Simulation summary

With transition-state theory on rev-vdW-DF2//r2SCAN+rVV10, we obtain for the reaction O-H* + HfCp(NMe2)3 → O-Hf(C5H5)(NMe2)2* + HNMe2 (HfCp(NMe2)3 = (cyclopentadienyl)tris(dimethylamido)hafnium) at a full inhibitor layer of pivalic acid (bound by tBuCOOH + OH* → C5H9O2* + H2O; 2.8 per nm²), less one molecule per cell, on amorphous SiO2 surface with an OH density of 4.1 nm⁻² (1.45 nm² periodic slab, gas held at 10 Pa) (remark: not checked against measurements; an unconfirmed saddle; one patch of a glass that a learned potential made; the separated products may be too high; the slab has a lower form; with estimated vibrations) a log10 of the net turnover frequency in s⁻¹ at 150 °C, neglecting competing reactions of -5.5, a log10 of the net turnover frequency in s⁻¹ at 250 °C, neglecting competing reactions of -5.4 and a log10 of the net turnover frequency in s⁻¹ at 350 °C, neglecting competing reactions of -5.3.
With LAK on r2SCAN geometries, we obtain for a Ga atom (bonded to 4 O at 1.82 to 1.88 Å) (the lower in coupling of 2 such) in low-density a-InGaZnO4 model with ρ = 5.24 g·cm⁻³ (pristine structure from quench run 7) (remark: such values missed their lab check; a learned potential made the glass) a ⁷¹Ga quadrupolar coupling constant C_Q of -12.3 MHz.
Calculations on AlHMe2 adsorbed on bare Si(100), with buckled dimers (p(2×2)) (0.85 intact molecules per nm²) with r2SCAN+rVV10 (remark: this method missed its lab check; counts from the monomer, though the vapour can be largely dimers; at best metastable, as a reacted form is lower in r2SCAN+rVV10) yield an E_ads (negative for stable adsorption) of -1.52 eV.
Calculations on the reaction AlCpI* → Al(Cp)* + I* on Al-terminated γ-TiAl(110) with optB88-vdW//rev-vdW-DF2 (remark: this method puts whole depositions too far uphill) yield an energy of reaction with all species adsorbed separately of 0.13 eV.
Calculations on S at the asymmetric 52.2° grain boundary (3 -4 0)/(2 -11 10) (Σ75) in bcc Mo (lowest arrangement found, 5.37 solute atoms per nm²) with r2SCAN (remark: the solute changed the boundary's structure; a lower structure may exist) yield a minimum S-Mo distance of 2.34 angstrom, a ⟨q_Bader⟩ of solute S of -1.10 e and an avg. Voronoi volume (S solutes) of 15.6 Å3.
Calculations on the gas-phase reaction CH3CH(OH)CH2NCH2 → CH3CHCHNCH2 + H2O with transition-state theory on PBE0-D3(BJ) with Lindemann falloff (remark: the same calculation in ωB97M-V missed its lab check on main-group rates) yield a log10 of the rate constant in s⁻¹ at 300 °C in 100 Pa of N2 of -9.2.
With DD-PBE0 on HSE06 geometries, we obtain for a missing O atom in theta-Al2O3 (C2/m, no. 12) (charge +1, spin 1/2, on the O site with 3 Al at a mean 1.83 Å, about Cs symmetry, nucleus: Al with 5 O at 1.84 to 1.97 Å, 3.43 Å from the atom with the most spin, mean of 2 alike) (remark: this charge is never the stable one) a ²⁷Al C_Q of 8.47 MHz and a site spin magnetisation (Voronoi-cell integration) of 0.121 electrons.
Calculations on an adatom of Se on free-standing monolayer 1T-ZrSe2 with HSE06 (remark: depends on the cell's size; not checked against measurements) yield an E^f[X^0] with μ_Se fixed at bulk elemental Se of 0.68 eV, a neutral defect formation energy (Zr-rich) of 3.03 eV and a neutral defect formation energy (Se-rich) of 0.68 eV.
With r2SCAN, we obtain for an In atom (bonded to 5 O; 2.78 Å from the defect) at interstitial H (charge +1; as a hydroxyl; nearest metals Zn at 2.2 Å, Zn at 2.3 Å, In at 2.7 Å, In at 2.8 Å and Zn at 2.9 Å) in In-Zn-O in the amorphous phase (In:Zn at. ratio 1:3) (remark: such values missed their lab check, which had only other elements; a learned potential made the glass) a ¹¹⁵In quadrupolar coupling constant C_Q of -218 MHz and a quadrupole asymmetry parameter η of 0.61.
Calculations on the TaCl(OH) + Cl⁺ + 2e⁻ channel in the electron ionization of gas-phase TaCl2(OH) with r2SCAN-D4//ωB97X-D3(BJ) (remark: not checked against measurements; a ground state's spin is unsure) yield a thermodynamic energy threshold E_thr at 0 K of 17.98 eV.
Calculations on NiPdTe (Pnma, no. 62) (r²SCAN geometry, b < c < a setting) with HSE06 + Boltzmann transport with a constant mean free path (remark: the same calculation in r2SCAN missed its lab check) yield an apparent carrier concentration from the magnitude of the mean Hall coefficient at 295 K of 1.93 ×10²² cm⁻³ and a μ_Hall/ℓ (T = 295 K, MFP ℓ in nm) of 1.93 cm2/V·s.
With ωB97M(2)//PBE0-D3(BJ), we obtain for the gas-phase reaction Mo(NMe2)4 + NH3 → Mo(NH2)(NMe2)3 + HNMe2 (remark: not checked against measurements) a ΔH_rxn at 298 K of 24.4 kJ/mol.
With r2SCAN-D4/SMD//B3LYP-D4 with no outer waters and a literature proton hydration energy, we obtain for the reaction of [SbCl2(OH)(H2O)] with H⁺ and Cl⁻ in water to give [SbCl3(H2O)] and H2O (remark: not checked against measurements, and ωB97M-V/SMD's mean absolute error on binding constants is 8.1 log units) a log K at 25 °C of 6.3.
With transition-state theory on optB88-vdW//r2SCAN+rVV10, we obtain for the reaction Ru(chd)(CO)3 → C9H7O3Ru* + H* (by C-H scission; Ru(chd)(CO)3 = tricarbonyl(1,3-cyclohexadiene)ruthenium) at a full inhibitor layer of 3-hexyne (bound by hexyne → C6H9* + ½ H2; 3.2 per nm²) on bare ruthenium(0001) (1.57 nm² periodic slab, gas held at 10 Pa) (remark: not checked against measurements; an unconfirmed saddle; the inhibitors move aside, over an unknown barrier; with estimated vibrations) a log10 of the rate constant from the adsorbed state in s⁻¹ at 250 °C of -8.8.
Calculations on a missing N atom paired with a H interstitial defect in beta-Si3N4 (P63/m, no. 176) (charge -1, spin 1/2, on the N site with 3 Si at a mean 1.74 Å, about C1 symmetry, nucleus: N with 3 Si at 1.73 to 1.77 Å, 1.77 Å from the atom with the most spin) with r2SCAN on HSE06 geometries (remark: this charge is never the stable one) yield a ¹⁴N quadrupole coupling constant e²qQ/h of -2.15 MHz and a site spin magnetisation (Voronoi-cell integration) of 0.065 electrons.
Calculations on Rh_6/h-BN monolayer (most stable cluster geometry obtained, surface reaction not included) with HSE06+D3(BJ)//r2SCAN+rVV10 (remark: the same calculation in r2SCAN+rVV10 missed its lab check; the program warned about an electronic state) yield an E_b/n relative to isolated adatoms (positive = attractive) of 1.67 eV, a per-atom atomization energy of the supported cluster, to free atoms and the bare surface of 2.56 eV and an energy to split into supported clusters of 4 and 2 atoms of 3.15 eV.